[B2GP-PLYP-D3(BJ)//ωB97X-D3(BJ)] gaseous Ga(NH2)3, name: triamidogallium (remark: not checked against measurements): adiabatic ionization energy = 8.76 eV
[PBEsol ΔSCF on r2SCAN+rVV10 geometries] clean Ir(111), Ru atom (in O3Ru; bonded to 3 O, and to Ir of the surface) of reacted RuO4 (split into O3Ru (on Ir) and O (on Ir)), coverage = 0.98/nm2 (remark: not checked against measurements; other products may be lower; less sure for a transition metal in a compound): core-level Ru 3d5/2 binding-energy shift (relative to Ru bonded to 4 O in gaseous RuO4, after adding the adsorbate-free surface's work function) = -7.51 eV
[transition-state theory on optB88-vdW//r2SCAN+rVV10] clean NiAl(110), reaction MoCl5 → MoCl4* + Cl*, 0.92 nm² slab cell, gas phase at 10 Pa (remark: r2SCAN+rVV10 missed its lab check on sticking probabilities; a higher saddle may lie on the way; an upper limit; no saddle was found): log10 of the net rate per site in s⁻¹, ignoring competing reactions (150 °C) = 4.2, log10 of the net rate per site in s⁻¹, ignoring competing reactions (250 °C) = 4.1, log10 of the net rate per site in s⁻¹, ignoring competing reactions (350 °C) = 4.1, log10 of the net rate per site in s⁻¹, ignoring competing reactions (450 °C) = 4.1
[r2SCAN with semicore states] amorphous phase of In-Ga-Zn-O with 5:1:3 cation stoichiometry, O atom (bonded to 1 In, 1 Ga and 1 Zn at 1.82 to 2.03 Å), quenched structure 2, no defects (remark: such values missed their lab check; a learned potential made the glass): quadrupole coupling C_Q of ¹⁷O = 5.44 MHz
[r2SCAN] interstitial fluorine in amorphous indium gallium zinc oxide (In:Ga:Zn = 1:3:2), fluoride when the charge is -1, with F bonds of 2.07 Å to Zn, 2.09 Å to Ga and 2.24 Å to a second Zn, Fermi level at the CB minimum, μ_F taken from ½F₂ (remark: a learned potential made the glass; not checked against measurements; one site in one model): formation energy (charge -1) = -3.47 eV
[PBEsol] coherent epitaxial Os layer on a one-monolayer-thick WS₂ sheet (remark: the same calculation in r2SCAN+rVV10 missed its lab check on wetting): energy per atom to add monolayer 1 from the unstrained bulk metal (negative if it wets) = 3.98 eV, energy per atom to add monolayer 2 from the unstrained bulk metal = 0.49 eV, energy per atom to add monolayer 3 from the unstrained bulk metal = 0.85 eV, change in surface energy from the first monolayer, against the bulk metal = 7.44 J/m², binding energy per atom of the first monolayer against free atoms (positive if bound) = 5.48 eV
[HSE06 on r2SCAN+rVV10 geometries] a free-standing (010) film of 6 cation layers cut from monoclinic (P21/c) HfO2, with 1 H2O taken up on each face per 26 Å² cell (remark: not checked against measurements; sensitive to the arrangement of H; the k-mesh can miss a band edge): ionisation energy (face with the higher vacuum level) = 7.88 eV, ionisation energy (face with the lower vacuum level) = 7.57 eV, electron affinity (face with the higher vacuum level) = 2.01 eV, electron affinity (face with the lower vacuum level) = 1.71 eV, calculated band gap (counting any surface states) = 5.87 eV
[PBEsol] SrTiO₃ (perovskite, 4 f.u.) with Ta-for-Ti substitution (×2) and Sr vacancy (×1), most stable configuration found, fully relaxed, C2 symmetry, pseudocubic a ≤ b ≤ c (remark: not checked against measurements; the cell is polar, so this may be a frozen ferroelectric's response; omits the quantum motion that keeps real SrTiO3 non-polar; includes local shifts around the defects): ionic polarization from formal charges = 5.8 μC/cm²
[ωB97M-V/SMD//B3LYP-D4] reaction in water in which HO₂⁻ retains its O–O bond while cleaving the Al–O bond of an Al(OH)₂(H₂O)-OAl(OH)₂(H₂O) cluster used to model Al₂O₃, 3 added explicit waters, c(etchant) = 1 mol/L, via initial addition of the new group to the metal (remark: this method missed its lab check; the metal has fewer neighbors than in many solids, so may react far more easily than its film; the metal may hold too few waters; ωB97M-V's barriers on metals are below measured ones; forms with a further bridge, which can be much lower, were left out): gas-phase electronic part of the Gibbs energy barrier at 25 °C = 39.1 kJ/mol, continuum solvation part of the Gibbs energy barrier at 25 °C = 8.8 kJ/mol, zero-point part of the Gibbs energy barrier at 25 °C = -2.3 kJ/mol, thermal enthalpy part of the Gibbs energy barrier at 25 °C = -2.7 kJ/mol, entropic (-TΔS) part of the Gibbs energy barrier at 25 °C = 6.3 kJ/mol
[RPBE] a single P adatom on Co(0001) (remark: the same calculation in r2SCAN+rVV10 missed its lab check on barriers): hopping diffusion barrier in the easiest direction = 0.136 eV
[r2SCAN+rVV10 on rev-vdW-DF2 geometries] clean TiN(100) surface, ordered monolayer of the phosphonic acid C6H7O3P (R-PO(OH)2 → RPO3* + H2, R = phenyl), surface density 3.74 molecules per nm², 1 in each cell (remark: not checked against measurements): reaction energy per molecule (from the uncoated surface and the gas, negative if favourable) = -3.39 eV, work function of the uncoated surface = 2.80 eV
[ωB97M-V//ωB97X-D3(BJ)] the gas-phase dissociative electron attachment e⁻ + PbMe2 → PbMe + CH3⁻ (remark: not checked against measurements): thermochemical threshold energy at 0 K = 1.83 eV